{"formula": "the eighth transition state in the aqueous cleavage of the Si-N bond of Si(NH2)2F-NHSiH3 (a cluster model of silicon nitride) by water (helped by H2SO4)", "case": "3 further explicit waters, etchant at 1 mol/L, its parts already together, associative path; at this point: H transfer", "xc": "B3LYP-D4/C-PCM", "Si–N distance to the leaving group [Å]": 1.964, "unsigned wavenumber of the imaginary mode [cm-1]": 675}
{"formula": "TaCl5 adsorbed on fluorinated monoclinic HfO2(001), with 7.6 bridging F per nm²", "case": "coverage 0.95 per nm², intact", "xc": "r2SCAN+rVV10", "remark": "one of several forms of this termination; the surface is metastable, as it has a lower form", "shortest bond from adsorbate Cl to surface Hf [Å]": 2.55, "shortest bond from adsorbate Ta to surface O [Å]": 1.94, "largest change in Ta–Cl bond distance upon adsorption [Å]": 0.348}
{"formula": "amorphous indium gallium zinc oxide with an atomic ratio of In:Ga:Zn = 5:1:6", "case": "O atom (bonded to 1 In, 1 Ga and 1 Zn; 2.92 Å from the defect) at an O vacancy holding two H (charge 0; as two H on metals; the missing O was bonded to 2 In and 1 Ga; nearest metals Ga at 1.8 Å, In at 2.1 Å, Zn at 3.0 Å, In at 3.2 Å and Zn at 3.4 Å)", "xc": "DFT (r2SCAN)", "remark": "not checked against measurements; a learned potential made the glass; includes a lasting rearrangement of the glass; with the core hole its sign may differ", "O 1s XPS binding energy shift (initial-state approximation) referenced to the mean of all O sites in the defect-free film [eV]": 0.19, "initial-state ΔBE(O 1s) vs. the same atom without the defect [eV]": -0.25}
{"formula": "cubic Si", "sg": "Fd-3m", "case": "(111) cleavage through a layer of substitutional Ge on Si sites, Ge areal density 1.95 nm⁻², i.e. 1 per 4 in-plane primitive cells, uncharged cell, interlayer spacing 2.36 Å at the cut", "xc": "DFT (r2SCAN)", "remark": "not checked against measurements; may depend on the slab's thickness; less certain, as the guest may lift the face's reconstruction", "change in relaxed work of separation per Ge atom (bulk-to-surface segregation energy, negative if embrittling) [eV]": -0.23, "relative shift of the relaxed separation work from the pure-crystal value [%]": -2.3, "relaxed cleavage energy (sum over both faces) [J m-2]": 2.96}
{"formula": "gas-phase ion-pair formation e⁻ + InMe2(SMe) → InMe2⁺ + SMe⁻ + e⁻", "xc": "CCSD(T)//ωB97X-D3(BJ)", "remark": "not checked against measurements", "thermochemical threshold at 0 K [eV]": 7.22}
{"formula": "Ti(CH3)I3* → TiI3* + CH3* on Al-terminated γ-TiAl(110)", "xc": "harmonic transition-state theory on RPBE//rev-vdW-DF2", "remark": "may include the slab's own magnetism", "log10 of the forward rate constant in s⁻¹ at 200 °C": 9.3, "log10 of the forward rate constant in s⁻¹ at 300 °C": 10.1, "log10 of the forward rate constant in s⁻¹ at 400 °C": 10.7, "lg(k_rev/s⁻¹) at 300 °C, site-normalised, unit coverages": 8.0}
{"formula": "freestanding (101)-oriented tetragonal Hf0.5Zr0.5O2 (P42/nmc) thin film with a thickness of 3 cation layers", "case": "Miller indices referred to a 3.6 × 3.6 × 5.2 Å cell, alternating Hf and Zr planes, clean surface", "xc": "one-shot HSE06 on r2SCAN+rVV10 orbitals and geometries", "remark": "this method missed its lab check; it may have no barrier to the lower form; only metastable; the k-mesh can miss a band edge", "bulk-referenced IP of the surface with the higher vacuum energy [eV]": 8.38, "ionization energy (IE) from the bulk VBM to the lower of the two faces' vacuum levels [eV]": 8.34}
{"formula": "O vacancy with added S near the amorphous Al2O3/amorphous In3GaZn2O8 interface", "case": "0.4 angstroms inside the In3GaZn2O8 (amorphous) from interface 1", "xc": "HISS", "remark": "one site in one model; a metastable level in HSE06; the same calculation in HSE06 missed its lab check", "defect level (+1/0) above EV of a-In3GaZn2O8 [eV]": 1.54}